- Cd₃Mg₂S₄Te [R3m, rhombohedral]: r2SCAN me* 0.19 m_e
- LaNiO₄ [P-1, triclinic], +2% strain along [001], no Poisson relaxation: HISS net magnetization 0.17 μ_B/atom
- W₂V₂CN₃ [Cmmm, orthorhombic]: r²SCAN+rVV10 E_f -0.46 eV per atom
- SrSc₂HfO₆ [P-3m1, trigonal]: PBEsol calculated smallest valence-to-conduction band gap at the same k-point 3.273 eV
- WPdSi₂ [P4/mmm, tetragonal]: SG4 V/N 13.8 Å³/atom
- CoNi₂Cu [P4/mmm, tetragonal]: r2SCAN density of electronic states g(E) within roughly 0.4 eV on either side of the Fermi level 0.805 states/eV per atom, degree of spin polarisation around EF -63.71 %, maximum spin magnetic moment on a single atom 2.009 μ_B
- Mg₃Cd₂ZnO₆ [Amm2, orthorhombic]: r²SCAN+rVV10 E_f -2.12 eV per atom
- Hg₂Zn₃S₃Se₂ [R3m, rhombohedral]: M08-SO calculated energy band gap 2.67 eV
- MgSnO3 [C2/m]: r2SCAN mean bond length between the Sn site and its 4 nearest neighbours 2.021 Å
- Sc₄C₂SSe [P-6m2, hexagonal]: PET-OMAD-S (machine-learned potential) lowest ω_opt(Γ) (< 0 if imaginary) 109.5 cm⁻¹
- Zr4Ta4Ag3Au [I4mm]: PET-OMAD-S (machine-learned potential) E_f -0.15 eV per atom
- NbRu₃Si₂ [P4/mmm, tetragonal]: r2SCAN E_f -0.56 eV per atom
- RbAg₅ [P6/mmm, hexagonal]: r2SCAN ab-plane electron-phonon resistivity at room temperature 13.13 μΩ cm, phonon-limited resistivity along the c axis at room temperature 6.066 μΩ cm, λep 0.249, mean free path of electrons at room temperature 18.79 nm
- Mo₂PdSi₃ [Amm2, orthorhombic]: SevenNet-l3i5 (machine-learned potential) (remark: without LO-TO splitting) highest optical phonon frequency at Γ 364 cm⁻¹
- Zr2ZnAl [Pmmm]: SevenNet-0 (machine-learned potential) GH 26.98 GPa, isotropic Young's modulus in the Voigt–Reuss–Hill (VRH) scheme 73.93 GPa, Poisson's ratio νH in the Hill approximation 0.370, isotropic aggregate VP 4.671 km s⁻¹, speed of sound (shear waves, polycrystal) 2.123 km s⁻¹, Debye characteristic temperature from elastic data 266.8 K
- MgTeSe₄ [P2/c, monoclinic]: PBEsol density of electronic states g(E) within roughly 0.4 eV on either side of the Fermi level 0.442 states/eV per atom, GH 10.69 GPa, isotropic Young's modulus in the Voigt–Reuss–Hill (VRH) scheme 29.46 GPa, Poisson's ratio νH in the Hill approximation 0.378, isotropic aggregate VP 3.312 km s⁻¹, speed of sound (shear waves, polycrystal) 1.470 km s⁻¹